First-principles data

optB88-vdW run on AuIn5 intermetallic (space group Cmmm) finished: electronic DOS in a window of about ±0.2 eV centered on the Fermi energy = 0.476 states/eV per atom
LDA run on BaIrRhP2 (barium iridium rhodium phosphide) (space group I-4m2) finished: electronic DOS in a window of about ±0.2 eV centered on the Fermi energy = 0.531 states/eV per atom
PET-OMat-S (machine-learned potential) run on MgTa2S4 (magnesium tantalum sulfide) (space group Pnnm) finished: bulk modulus K = 93 GPa
vdW-DF2 run on RuFe3Al4 intermetallic (space group P4/mmm) finished: magnetization M = 0.3 Bohr magnetons per atom
WC run on InSb (indium antimonide) (space group P-6m2), in the InBi lattice finished: calculated bandgap = 0.0 eV; vs measured: unstrained InSb (ZnS type, F-43m): band gap = 0.17 eV (298 K)
PBEsol run on CrNi6Sn intermetallic (space group P4/mmm), uniaxially strained by -1% along [001] finished: calculated bandgap = 0.0 eV
PBEsol run on TaV2Rh3Ni6 intermetallic (space group C2/m), under biaxial strain of +4.5% in the (100) plane finished: average volume per atom = 13 Å3/atom
MACE-MPA-0+D3(BJ) (machine-learned potential) run on InAl3Se4 (space group P63mc) finished: polycrystalline shear modulus in the Voigt-Reuss-Hill approximation = 17.38 GPa, E_VRH = 44.20 GPa, elastic tensor component C11 = 68.28 GPa, elastic tensor component C12 = 25.48 GPa, elastic tensor component C13 = 15.49 GPa, elastic tensor component C33 = 47.98 GPa
r²SCAN run on La3Co7Pd2 intermetallic (space group R-3m), in the La3Ir7Pd2 lattice finished: mean nearest-neighbour distance = 2.656 Å, average first-shell bond length around the Co site = 2.681 Å
HSE06 run on GaBiS2 (gallium bismuth sulfide) (space group C2/c) (remark: doubtful: it includes the strain energy of another functional's geometry) finished: formation energy per atom = -0.5 eV/atom
r²SCAN run on SnPtTe4 (tin platinum telluride) (space group Imma) (remark: doubtful) finished: electronic DOS in a window of about ±0.4 eV centered on the Fermi energy = 0.333 states/eV per atom
r2SCAN+D3(BJ) run on TaNbSe (tantalum niobium selenide) (space group P4mm), P4mm ordering, 54% unlike pairs finished: electronic DOS in a window of about ±0.4 eV centered on the Fermi energy = 0.539 states/eV per atom